{"compound": "SiO2(101) (α-cristobalite) with 4.9 F nm⁻²", "system": "ligand transfer F* + Si(CH3)3(OCH3) → OCH3* + SiF(CH3)3, which hands OCH3 to a top Si atom (originally bonded to 3 O and 1 F), A = 1.63 nm² per surface cell", "method": "HSE06-D3(BJ)//r2SCAN+rVV10", "remark": "r2SCAN+rVV10 missed its lab check on barriers; a higher saddle may lie on the way", "intrinsic activation energy (relative to the adsorbed reactant) [eV]": 1.23, "transition-state energy vs. reactants at infinite separation [eV]": 0.74, "barrier for the reverse step, starting from the adsorbed products [eV]": 1.38, "effective barrier including desorption, defined as the largest rise from any state to a later state [eV]": 1.23}